Computed values

gaseous Mo(CO)4(N2), name: tetracarbonyl(dinitrogen)molybdenum / r2SCAN-D4//ωB97X-D3(BJ) (remark: not checked against measurements) / adiabatic ionization energy 8.32 eV / vertical EA 1.74 eV / electron affinity E(optimized neutral) − E(optimized anion) 2.01 eV / anion vertical electron detachment energy (VEDE) 2.09 eV
gaseous MoOI2, name: diiodooxomolybdenum / B2GP-PLYP-D3(BJ)//ωB97X-D3(BJ) (remark: not checked against measurements) / adiabatic ionization energy 8.28 eV / electron affinity E(optimized neutral) − E(optimized anion) 2.25 eV
gaseous LaH(vinyl), name: hydrido(vinyl)lanthanum / ωB97M-V//ωB97X-D3(BJ) (remark: not checked against measurements) / adiabatic ionization energy 5.11 eV
gaseous Ru(Me-amd)(CO)2, name: dicarbonyl(N,N'-dimethylacetamidinato)ruthenium / B2GP-PLYP-D3(BJ)//ωB97X-D3(BJ) (remark: not checked against measurements; a ground state's spin is unsure) / adiabatic ionization energy 7.12 eV
gaseous ZnEtF, name: ethylfluorozinc / ωB97M-V//ωB97X-D3(BJ) (remark: not checked against measurements) / adiabatic ionization energy 9.80 eV
gaseous V(O)H, name: hydridooxovanadium / B2GP-PLYP-D3(BJ)//ωB97X-D3(BJ) (remark: not checked against measurements) / adiabatic ionization energy 7.91 eV / vertical EA 1.05 eV / electron affinity E(optimized neutral) − E(optimized anion) 1.15 eV / anion vertical electron detachment energy (VEDE) 1.21 eV
gaseous RhFCl, name: chlorofluororhodium / r2SCAN-D4//ωB97X-D3(BJ) (remark: not checked against measurements; a ground state's spin is unsure) / adiabatic ionization energy 10.23 eV
gaseous CH3C(O)CH2 / ωB97M-V//ωB97X-D3(BJ) (remark: not checked against measurements) / IE_ad (rearranged cation structure) 6.73 eV
gaseous NiCp, name: (cyclopentadienyl)nickel / B2GP-PLYP-D3(BJ)//ωB97X-D3(BJ) (remark: this method's mean absolute error is over its lab check's limit) / adiabatic ionization energy 7.40 eV
gaseous W(vinyl)F4, name: tetrafluoro(vinyl)tungsten / ωB97M-V//ωB97X-D3(BJ) (remark: not checked against measurements) / adiabatic ionization energy 8.39 eV
gaseous ZnMe2, name: dimethylzinc / r2SCAN-D4//ωB97X-D3(BJ) (remark: not checked against measurements) / adiabatic ionization energy 8.74 eV
gaseous CoF2(OH), name: difluoro(hydroxo)cobalt / CCSD(T)//ωB97X-D3(BJ) (remark: not checked against measurements; a ground state's spin is unsure) / adiabatic ionization energy 11.70 eV
gaseous AsCl(NHtBu), name: (tert-butylamido)chloroarsenic / ωB97M-V//ωB97X-D3(BJ) (remark: not checked against measurements) / adiabatic ionization energy 6.76 eV
gaseous InMe2(NHMe2), name: (dimethylamine)dimethylindium / ωB97M-V//ωB97X-D3(BJ) (remark: not checked against measurements) / adiabatic ionization energy 4.93 eV
gaseous LaMe(OH), name: hydroxo(methyl)lanthanum / ωB97M-V//ωB97X-D3(BJ) (remark: not checked against measurements) / adiabatic ionization energy 5.02 eV
gaseous Hf(OMe)4(NHMe2), name: (dimethylamine)tetramethoxohafnium / r2SCAN-D4//ωB97X-D3(BJ) (remark: not checked against measurements; DFT may falsely share the charge between the ion's pieces) / adiabatic ionization energy (AIE) with the cation as a loose complex of fragments 7.52 eV
gaseous TaF4(NHtBu), name: (tert-butylamido)tetrafluorotantalum / ωB97M-V//ωB97X-D3(BJ) (remark: not checked against measurements; the ion is at best metastable) / adiabatic ionization energy 9.10 eV
gaseous BCl2(NMe2), name: dichloro(dimethylamino)borane / r2SCAN-D4//ωB97X-D3(BJ) (remark: not checked against measurements) / adiabatic ionization energy 8.83 eV
gaseous Rh(Me-amd)2, name: bis(N,N'-dimethylacetamidinato)rhodium / PBE0-D3(BJ)//ωB97X-D3(BJ) (remark: not checked against measurements; a ground state's spin is unsure) / adiabatic ionization energy 6.20 eV
gaseous ZrCl2Br, name: bromodichlorozirconium / ωB97M-V//ωB97X-D3(BJ) (remark: not checked against measurements) / adiabatic ionization energy 7.84 eV / vertical EA 1.34 eV
gaseous NiF(dmap), name: (1-dimethylamino-2-propoxo)fluoronickel / B2GP-PLYP-D3(BJ)//ωB97X-D3(BJ) (remark: not checked against measurements; spin-contaminated) / adiabatic ionization energy 8.91 eV
gaseous GaMe2(nPr), name: dimethyl(propyl)gallium / B2GP-PLYP-D3(BJ)//ωB97X-D3(BJ) (remark: not checked against measurements) / adiabatic ionization energy 8.01 eV
gaseous Si(allyl)(OMe)2, name: (allyl)dimethoxosilicon / ωB97M-V//ωB97X-D3(BJ) (remark: not checked against measurements) / IE_ad (rearranged cation structure) 6.01 eV
gaseous Ti(CH2SiMe3)Cl3, name: trichloro(trimethylsilylmethyl)titanium / B2GP-PLYP-D3(BJ)//ωB97X-D3(BJ) (remark: not checked against measurements; the ion is at best metastable) / adiabatic ionization energy 9.05 eV